DFT results

We ran r²SCAN, an upper bound on Hf2SrO5 [No. 38] and found that its stabilisation energy of the polar phase relative to the non-polar reference is 4.2 meV/atom and its polarization switching barrier is 4.2 meV/atom.